Calculations on the reaction Al(O2CH)(g) + e⁻ → Al⁻(g) + O2CH(g) with r²SCAN-D4//ωB97X-D3(BJ) (remark: not checked against measurements) yield a 0 K thermochemical limit for the reaction of 4.45 eV.

With r²SCAN-D4//ωB97X-D3(BJ), we obtain for H⁺ fragment ion production via e⁻ + PH(SiH3) → P(SiH3) + H⁺ + 2e⁻ in the gas phase (remark: not checked against measurements) a 0 K thermochemical limit for the reaction of 16.83 eV.

With r²SCAN-D4//ωB97X-D3(BJ), we obtain for the dissociative attachment process e + GaHCl2 → H⁻ + GaCl2 in the gas phase (remark: not checked against measurements) a 0 K thermochemical limit for the reaction of 2.49 eV.

With B2GP-PLYP-D3(BJ)//ωB97X-D3(BJ), we obtain for the gas-phase dissociative ionization e⁻ + MnCp(NH2) → MnCp + NH2⁺ + 2 e⁻ (remark: not checked against measurements) a 0 K thermochemical limit for the reaction of 14.32 eV.

Calculations on the dissociative attachment process e + TiH2Cl2 → Cl⁻ + TiH2Cl in the gas phase with ωB97M-V//ωB97X-D3(BJ) (remark: not checked against measurements) yield a 0 K thermochemical limit for the reaction of 0.63 eV.

Calculations on the gas-phase dissociative electron attachment e⁻ + SeMeCl → SeMe + Cl⁻ with ωB97M-V//ωB97X-D3(BJ) (remark: not checked against measurements) yield a 0 K thermochemical limit for the reaction of -0.97 eV.

Calculations on Br⁺ fragment ion production via e⁻ + BClBr2 → BClBr + Br⁺ + 2e⁻ in the gas phase with CCSD(T)//ωB97X-D3(BJ) (remark: not checked against measurements) yield a 0 K thermochemical limit for the reaction of 15.88 eV.

With r²SCAN-D4//ωB97X-D3(BJ), we obtain for the fragmentation of gaseous WCl5(NCO) into WCl5 and NCO⁻ upon electron capture (remark: not checked against measurements) a 0 K thermochemical limit for the reaction of -0.45 eV.

Calculations on TaCl2⁻ formation by electron attachment to gas-phase TaCl2Br with loss of a neutral bromine atom with ωB97M-V//ωB97X-D3(BJ) (remark: not checked against measurements; a ground state's spin is unsure) yield a 0 K thermochemical limit for the reaction of 2.34 eV.

Calculations on H⁺ fragment ion production via e⁻ + CH2I → CHI + H⁺ + 2e⁻ in the gas phase with B2GP-PLYP-D3(BJ)//ωB97X-D3(BJ) (remark: not checked against measurements; a ground state's spin is unsure) yield a 0 K thermochemical limit for the reaction of 18.02 eV.

Calculations on the gas-phase dissociative ionization e⁻ + Mn(MeCp)(CO)3 → Mn(CO)3⁺ + MeCp + 2 e⁻ with PBE0-D3(BJ)//ωB97X-D3(BJ) (remark: the double hybrid and the other functionals disagree) yield a 0 K thermochemical limit for the reaction of 11.08 eV.

Calculations on H⁺ fragment ion production via e⁻ + RuH(CO) → Ru(CO) + H⁺ + 2e⁻ in the gas phase with PBE0-D3(BJ)//ωB97X-D3(BJ) (remark: not checked against measurements) yield a 0 K thermochemical limit for the reaction of 16.35 eV.

With r²SCAN-D4//ωB97X-D3(BJ), we obtain for the gas-phase ion-pair formation e⁻ + ZnEtBr → ZnEt⁺ + Br⁻ + e⁻ (remark: not checked against measurements) a 0 K thermochemical limit for the reaction of 7.85 eV.

With r²SCAN-D4//ωB97X-D3(BJ), we obtain for the process e⁻ + SiF2(NCO) → SiF2⁻ + NCO (DEA, gas phase) (remark: not checked against measurements) a 0 K thermochemical limit for the reaction of 2.74 eV.

Calculations on the gas-phase dissociative electron attachment e⁻ + ZrCp(NMe2)3 → ZrCp(NMe2)2 + NMe2⁻ with r²SCAN-D4//ωB97X-D3(BJ) (remark: not checked against measurements) yield a 0 K thermochemical limit for the reaction of 2.93 eV.

With CCSD(T)//ωB97X-D3(BJ), we obtain for the gas-phase dissociative electron attachment e⁻ + PEt3 → PEt2⁻ + C2H5 (remark: not checked against measurements) a 0 K thermochemical limit for the reaction of 2.21 eV.